Calculated properties

- HfTi2SnO8 (space group P3m1): r2SCAN meta-GGA hole mass (harmonic mean over directions) 1.624 m_e
- CaMg2P2O8 (space group R3m): DFT (PBE) (remark: doubtful) hole mass (harmonic mean over directions) 2.610 m_e
- SiS2 (silicon disulfide) (space group P21/c), nanosheet, N = 2 layers: r2SCAN+rVV10 hole mass (harmonic mean over directions) 1.254 m_e
- ordered Mg0.5Zn0.5Se (space group P3m1): PBE+D3 hole mass (harmonic mean over directions) 0.349 m_e
- GeO (germanium(II) oxide) (space group P4/nmm): GLLB-SC hole mass (harmonic mean over directions) 1.839 m_e
- Al5GaPAs2Sb3 (space group Pm): DFT-LDA hole mass (harmonic mean over directions) 0.302 m_e, energy of mixing from Ga6PAs2Sb3 and Al6PAs2Sb3 in the Pm structure 9.698 meV/atom
- ordered Na2MgSe1.5S0.5 (space group Fmm2): DFT (PBEsol) (remark: doubtful) hole mass (harmonic mean over directions) 1.001 m_e
- ordered AgBr0.25Cl0.25I0.5 (space group I4mm): DFT-LDA hole mass (harmonic mean over directions) 0.442 m_e
- ordered Ga0.2Al0.8P (space group I-4): DFT (PBEsol) hole mass (harmonic mean over directions) 0.319 m_e, shear modulus (Hill average) 47.04 GPa, Young's modulus (Hill average) 119.5 GPa, elastic constant C11 139.6 GPa, elastic constant C12 54.86 GPa
- Ag3AuAs4O12 (space group C2): DFT (PBE) (remark: doubtful) hole mass (harmonic mean over directions) 5.291 m_e
- ordered Hf0.5Ti0.5Ge0.5Si0.5O4 (space group Pm): revPBE hole mass (harmonic mean over directions) 1.727 m_e
- Si6Sn5Ge (space group P31m): r2SCAN meta-GGA hole mass (harmonic mean over directions) 0.130 m_e, shear modulus (Hill average) 44.13 GPa, Young's modulus (Hill average) 108.3 GPa, highest zone-centre vibration of the computed cell 445.7 cm⁻¹, energy of mixing from SiGe and SiSn in the P-6m2 structure 10.61 meV/atom, Poisson's ratio (Hill average) 0.227
- P-gold monobromide, nanosheet, N = 2 layers: revTPSS (remark: doubtful) hole mass (harmonic mean over directions) 0.386 m_e
- InScO3 (space group C2/m): DFT (PBE) hole mass (harmonic mean over directions) 2.829 m_e
- As2S3 (diarsenic trisulfide) (space group P-1), nanosheet, 1 ML: PBE+D3(BJ) hole mass (harmonic mean over directions) 1.101 m_e
- ordered Ga0.875Al0.125Sb0.125P0.25As0.625 (space group Pm): r2SCAN meta-GGA hole mass (harmonic mean over directions) 0.177 m_e
- Mg2SnSiN4 (space group I-4): DFT (PBEsol) hole mass (harmonic mean over directions) 1.067 m_e, shear modulus (Hill average) 76.20 GPa, Young's modulus (Hill average) 195.7 GPa, elastic constant C11 225.5 GPa, elastic constant C12 101.7 GPa
- ordered Sn0.5Ge0.5Se0.5Te0.5 (space group R3m): GLLB-SC hole mass (harmonic mean over directions) 0.101 m_e
- ordered W0.5Mo0.5S2 (space group Cm), nanosheet, 1 ML: PBE+D3(BJ) hole mass (harmonic mean over directions) 0.494 m_e
- CdCO3 (space group Pnma): r2SCAN meta-GGA (remark: doubtful) hole mass (harmonic mean over directions) 2.834 m_e
- W3S4Se2 (space group Cm), nanosheet, 1 ML: optB88-vdW (remark: doubtful) hole mass (harmonic mean over directions) 2.606 m_e
- 2H-tungsten telluride, nanosheet, N = 4 layers: DFT-LDA (remark: doubtful) hole mass (harmonic mean over directions) 0.414 m_e
- FeTaO4 (iron(III) tantalate) (space group Cmcm): r2SCAN meta-GGA hole mass (harmonic mean over directions) 3.048 m_e, largest spin moment on one atom 4.157 μB; vs experiment: FeTaO4 (P42/mnm): ordered moment = 2.96 μB (for Fe, 77 K)
- ScAl2In3N6 (space group P2/m): DFT (PBEsol) hole mass (harmonic mean over directions) 0.498 m_e
- MnP2SnSe5S, sheet: r2SCAN meta-GGA (remark: doubtful) hole mass (harmonic mean over directions) 0.514 m_e
- α-mercury(II) iodide: r2SCAN+D3(BJ) hole mass (harmonic mean over directions) 0.504 m_e; vs experiment: HgI2 (phase not stated): hole mass = 1.55 m_e (along c, polaron mass, at 5 K or lower, cyclotron resonance)
- ordered Sn0.5Si0.5O2 (space group I41md): DFT (PBEsol) hole mass (harmonic mean over directions) 1.372 m_e
- Au3AsS3 (space group R3c): DFT (PBEsol) hole mass (harmonic mean over directions) 0.761 m_e, shear modulus (Hill average) 11.43 GPa, Young's modulus (Hill average) 31.03 GPa, elastic constant C11 48.54 GPa, elastic constant C12 24.44 GPa, elastic constant C13 32.66 GPa
- YSc4AlN6 (space group Cm): DFT (PBE) (remark: doubtful: the gap is so narrow that the bands may be inverted) hole mass (harmonic mean over directions) 0.456 m_e
- LiAgBa2F6 (space group Fm-3m): DFT (PBE) (remark: doubtful) hole mass (harmonic mean over directions) 3.340 m_e
- Na3PN2O6 (space group Imm2): PBE+D3(BJ) (remark: doubtful) hole mass (harmonic mean over directions) 7.159 m_e
- InGaAlP3 (space group P3m1): WC hole mass (harmonic mean over directions) 0.236 m_e